the reaction CH3CH(CH3)OH* → CH3C(CH3)OH* + H* on Ru(0001) precovered with 9.8 CO per nm², 1.02 nm² cell by rev-vdW-DF2 (remark: the barrier may be too high, as the path starts above the reactants' lowest state; the barrier may be too low, as DFT didn't follow the whole path) → transition-state C–H bond length for the bond being broken 1.80 Å, absolute value of the transition-state imaginary frequency, frozen slab 264 cm-1, net adsorbate charge at the transition state from Bader analysis 0.45 e, zero-point energy correction to the forward activation energy -0.19 eV
H-elimination step Mo((CH3)3CN)2(N(CH3)2)2* → Mo((CH3)3CN)2(CH3NCH2)(N(CH3)2)* + H* on an Mo(110) surface carrying 14.3 Al atoms nm⁻², 1.75 nm² surface supercell by rev-vdW-DF2 → transition-state C–H bond length for the bond being broken 1.48 Å, absolute value of the transition-state imaginary frequency, frozen slab 1198 cm-1, net adsorbate charge at the transition state from Bader analysis -2.80 e, zero-point energy correction to the forward activation energy -0.22 eV
the reaction CCHCHCHCC* → CCCHCHCC* + H* on Ir(100) by rev-vdW-DF2 → transition-state C–H bond length for the bond being broken 1.41 Å, absolute value of the transition-state imaginary frequency, frozen slab 673 cm-1, net adsorbate charge at the transition state from Bader analysis -0.95 e, zero-point energy correction to the forward activation energy -0.12 eV
the reaction Rh(acac)3* + O* → Rh(CH3C(O)CHC(CH2)O)(acac)2* + OH* on Rh(211) precovered with 5.6 O per nm², 1.78 nm² cell, acac: acetylacetonate by rev-vdW-DF2 → transition-state C–H bond length for the bond being broken 1.33 Å, d(H–O) at the transition state for the incipient bond 1.24 Å, absolute value of the transition-state imaginary frequency, frozen slab 1166 cm-1, net adsorbate charge at the transition state from Bader analysis -0.32 e, zero-point energy correction to the forward activation energy -0.15 eV
CH3CH2CH2CH2(ads) → CH3CH2CH2CH(ads) + H(ads) on CoSi2(110) with mixed Co/Si termination by rev-vdW-DF2 (remark: the barrier may be too low, as DFT didn't follow the whole path) → transition-state C–H bond length for the bond being broken 1.72 Å, absolute value of the transition-state imaginary frequency, frozen slab 397 cm-1, net adsorbate charge at the transition state from Bader analysis -1.01 e, zero-point energy correction to the forward activation energy -0.12 eV
the reaction CH3C* → CH2C* + H* on Al-terminated Ni2Al3(10-11) by rev-vdW-DF2 → transition-state C–H bond length for the bond being broken 2.00 Å, absolute value of the transition-state imaginary frequency, frozen slab 338 cm-1, net adsorbate charge at the transition state from Bader analysis -2.48 e, zero-point energy correction to the forward activation energy -0.17 eV
decomposition of CH4* to CH3* + H* on Al/Sc-terminated Al3Sc(111) preloaded with 8.6 CH3/nm², 1.16 nm² surface supercell by rev-vdW-DF2 → transition-state C–H bond length for the bond being broken 1.75 Å, absolute value of the transition-state imaginary frequency, frozen slab 625 cm-1, net adsorbate charge at the transition state from Bader analysis -0.97 e, zero-point energy correction to the forward activation energy -0.15 eV
cleavage of CH3CH(CH3)NCCH2* into CH3C(CH3)NCCH2* and H* on Al/Cu-terminated η2-CuAl(001) (setting with b shortest and a longest) by rev-vdW-DF2 → transition-state C–H bond length for the bond being broken 1.67 Å, absolute value of the transition-state imaginary frequency, frozen slab 443 cm-1, net adsorbate charge at the transition state from Bader analysis -1.60 e, zero-point energy correction to the forward activation energy -0.17 eV